Calculated properties

At the PBEsol level, Li2PRb (No. 166) shows an E_form of -0.53 eV atom⁻¹.
At the MACE-MPA-0 (machine-learned potential) level, Hg3MgO4 (No. 139) shows an E_form of -0.86 eV atom⁻¹.
At the HSE06 level, Ca2O6Os (No. 147) shows an E_form of -1.70 eV atom⁻¹.
At the HSE06 level, AlHfZr (No. 194) shows an E_form of -0.34 eV atom⁻¹.
At the LDA level, GaSe (gallium monoselenide) (No. 225) shows an E_form of -0.39 eV atom⁻¹. As measured, GaSe (phase not stated) has a formation enthalpy of -38.5 kcal/mol (298 K).
At the PET-OMAD-S (machine-learned potential) level, BaAu2 (P6/mmm) shows an E_form of -0.64 eV atom⁻¹.
At the OFR2 level, PtRuTi (No. 194) (remark: doubtful: it includes the strain energy of another functional's geometry) shows an E_form of -0.65 eV atom⁻¹.
According to HSE06, AuCaPbZn2 (No. 107) has an E_form of -0.34 eV atom⁻¹.
According to HSE06, HfZrCS (P63mc) (remark: doubtful: it includes the strain energy of another functional's geometry) has an E_form of -1.51 eV atom⁻¹.
According to PBEsol, O4PtSi (No. 109) has an E_form of -1.62 eV atom⁻¹.
According to MS-PBEl, SeSnZn (No. 156) has an E_form of -0.12 eV atom⁻¹.
According to PET-OMat-S (machine-learned potential), In3As2Sb (P63mc) has an E_form of -0.17 eV atom⁻¹.
According to SG4, CdCuLa2 (No. 38) has an E_form of -0.12 eV atom⁻¹.
At the r²SCAN+D4 level, AgAlO2S2Zn2 (No. 42) shows an E_form of -1.36 eV atom⁻¹.
According to r2SCAN, MoSiC2 (R3m) has an E_form of 0.21 eV atom⁻¹.
At the PBEsol level, In2Ga2SbN5 (R3m) shows an E_form of 0.05 eV atom⁻¹.
At the LDA level, Rb3S4W (No. 217) shows an E_form of -1.04 eV atom⁻¹.
At the r²SCAN+SOC level, CaGa4YZn2 (No. 38) shows an E_form of -0.46 eV atom⁻¹.
At the PET-OMat-S (machine-learned potential) level, CaInAl (P-62m) shows an E_form of -0.29 eV atom⁻¹.
At the MACE-MPA-0 (machine-learned potential) level, GePbSn8 (No. 83) (remark: doubtful: it relaxed to a cell whose proportions differ from the given one's by over 8%) shows an E_form of 0.08 eV atom⁻¹.
At the vdW-DF3-opt2 level, Zn4Se3S (P-43m) shows an E_form of -0.72 eV atom⁻¹.
According to PET-OMAD-S (machine-learned potential), Pb6CdSe7 (I4/mmm) has an E_form of -0.51 eV atom⁻¹.
According to vdW-DF-cx, NbO7Sc2V (No. 8) (remark: doubtful: it includes the strain energy of another functional's geometry) has an E_form of -3.13 eV atom⁻¹.
According to HSE06, IrRu3 (No. 194) (remark: doubtful: it includes the strain energy of another functional's geometry) has an E_form of -0.05 eV atom⁻¹.
At the PBEsol level, As3Cd2P (No. 5) shows an E_form of -0.04 eV atom⁻¹.
According to PBEsol, HfMg3Ni6Zr2 (No. 71) has an E_form of -0.33 eV atom⁻¹.
According to r2SCAN, FeCuAl (P4/nmm) has an E_form of -0.21 eV atom⁻¹.
At the r2SCAN level, AgBaS2ScTe (No. 63) shows an E_form of -1.56 eV atom⁻¹.
According to rev-vdW-DF2, HfTe6Ti2 (No. 162) (remark: doubtful: it includes the strain energy of another functional's geometry) has an E_form of -0.74 eV atom⁻¹.
At the MS0 level, Co4Ni (No. 71) (remark: doubtful: it includes the strain energy of another functional's geometry) shows an E_form of -0.18 eV atom⁻¹.
At the HSE06 level, CoIn4NiY2 (No. 38) shows an E_form of -0.39 eV atom⁻¹.
At the HSE06 level, Ca2F2FeO2 (No. 139) shows an E_form of -3.00 eV atom⁻¹.